{"formula": "(101̄0)-oriented Rh₃IrMg₄ surface", "sg": "#166", "case": "3.8 Å thick", "xc": "DFT-PBEsol", "E_surf [J m⁻²]": 1.64}
{"formula": "In₆Ag₃Ba₂", "sg": "#189", "xc": "hybrid DFT (HSE06)", "calculated VBM–CBM gap [eV]": 0.00}
{"formula": "B₇N₄P₃", "sg": "#8", "case": "sheet, 2-layer slab", "xc": "r2SCAN+D3(BJ)", "calculated direct band gap [eV]": 1.065}
{"formula": "CuAg₃La₄", "sg": "#123", "case": "Zn_Ag (8-fold site), 1 in every 12 substituted", "xc": "DFT (r2SCAN)", "a-axis length [Å]": 3.772, "length of lattice vector c [Å]": 15.06, "mean dopant-site bond length (CN = 8) [Å]": 3.265, "change in cell volume per atom [%]": -0.144}